Calculated properties

| formula | symmetry | system | theory | remark | formation energy E_f [eV] |
|---|---|---|---|---|---|
| CoPd2Ni2 | I4/mmm | neutral Ni-on-Co antisite, 25-atom cell, from the pure elements | PBEsol | - | -0.1 |
| NiCu15 | P-6m2 | neutral H interstitial, 48-atom cell, Cu-rich | optB88-vdW | doubtful: it includes the strain energy of another functional's geometry | 0.2 |
| Ga3Al3P5As | P2 | neutral Ga-on-Al antisite (next to 4 P), 24-atom cell, from the pure elements | HSE06 | doubtful: it includes the strain energy of another functional's geometry | 0.4 |
| Cs2TcBr4I2 | I4/mmm | neutral I vacancy, 36-atom cell, from the pure elements | PET-OMAD-S (machine-learned potential) | - | 0.9 |
| LaFe | P63/mmc | neutral Fe monovacancy (V_Fe) (site 2 of 2), 32-site supercell, μ_Fe at the Fe-rich limit | r2SCAN | doubtful: it includes the strain energy of another functional's geometry | 0.3 |
| In3AlSb4 | P3m1 | neutral antisite Sb on the In sublattice (Sb_In) (site 1 of 3), 32-atom supercell, referenced to the pure elements | r2SCAN | doubtful | 1.7 |
| V2W2CN3 | Fmm2 | neutral W monovacancy (v_W), 24-atom supercell, referenced to the pure elements | OFR2 | doubtful: it includes the strain energy of another functional's geometry | 2.6 |
| CsZnAs | P-6m2 | neutral Zn vacancy, 36-atom cell, from the pure elements | r2SCAN+rVV10 | - | 2.2 |
| FrRb2Ag3Sb2 | R-3m | neutral Fr monovacancy (V_Fr), 32-atom supercell, referenced to the pure elements | AM05 | doubtful: it includes the strain energy of another functional's geometry | 1.7 |
| WSi2C3 | P3m1 | neutral C vacancy (next to 3 Si and 1 W), 24-atom cell, from the pure elements | SevenNet-l3i5 (machine-learned potential) | - | 2.0 |
| Sc4Pt2PdAg | R-3m | neutral Ag monovacancy (V_Ag), 32-atom supercell, referenced to the pure elements | PBEsol | - | 0.6 |
| PdNiGe | P4/nmm | neutral antisite Ge on the Ni sublattice (Ge_Ni), 24-atom supercell, referenced to the pure elements | r2SCAN | - | 3.1 |
| NiAu4Cu2 | I4/mmm | neutral antisite Au on the Ni sublattice (Au_Ni), 28-atom supercell, referenced to the pure elements | OFR2 | doubtful: it includes the strain energy of another functional's geometry | 0.1 |
| Hg2Zn2OF6 | Fd-3m | neutral Zn monovacancy (V_Zn), 44-atom supercell, referenced to the pure elements | PBEsol+D3 | doubtful: it includes the strain energy of another functional's geometry | 7.4 |
| Ti2NbRuAl4 | Pmmm | neutral H interstitial (H_i), 32-atom supercell, referenced to the pure elements | MACE-MPA-0 (machine-learned potential) | - | 0.0 |
| VMoMnFeAl | R3m | neutral Mn vacancy, 35-atom cell, from the pure elements | LDA | doubtful: it includes the strain energy of another functional's geometry | 2.3 |
| CaCu8As4 | I4/m | neutral Cu monovacancy (V_Cu) (11-fold site), 26-atom supercell, referenced to the pure elements | HSE06 | doubtful: it includes the strain energy of another functional's geometry | 0.7 |
| BaRh2P2 | I4/mmm | neutral Ba vacancy, 25-atom cell, from the pure elements | PBEsol | - | 2.6 |
| HfNi4P2 | P42/mnm | neutral P vacancy, 28-atom cell, from the pure elements | PBEsol | - | 3.5 |
| MgScNiCu | F-43m | neutral antisite Ni on the Mg sublattice (Ni_Mg), 32-atom supercell, referenced to the pure elements | HSE06 | doubtful: it includes the strain energy of another functional's geometry | 0.6 |
| K3BiO4 | P-1 | neutral K monovacancy (V_K) (site 1 of 3), 32-atom supercell, referenced to the pure elements | HSE06 | - | 3.9 |
| Ti2FeRh5B2 | P4/mbm | neutral B monovacancy (V_B), 40-atom supercell, referenced to the pure elements | r2SCAN | - | 0.6 |
| AgCu3In | P-1 | neutral antisite In on the Cu sublattice (In_Cu) (site 4 of 4), 30-atom supercell, referenced to the pure elements | r2SCAN | - | 0.3 |
| Pb2CdSSe2 | Imm2 | neutral antisite Se on the S sublattice (Se_S), 30-atom supercell, referenced to the pure elements | LDA | doubtful: it includes the strain energy of another functional's geometry | 0.1 |